Simulation summary

| Compound | System | Theory | Remark | Intrinsic barrier from the adsorbed state [eV] | TS energy relative to separated reactants [eV] | Reverse barrier [eV] |
|---|---|---|---|---|---|---|
| OH-covered SiO₂ (101) surface (α-cristobalite model) with 4.9 (Si-O)3Si-OH groups per nm² | etch step (*CH2)2(*O)SiF + CH3F(g) → (*CH2)(*O)SiF2 + *CH2(CH3) (CH3F breaking the Si-C back bond; CH2 in place of two of the site's O neighbours), A = 1.63 nm² per surface cell | RPBE//r2SCAN+rVV10 | r2SCAN+rVV10 missed its lab check on barriers | 3.79 | 3.67 | 1.53 |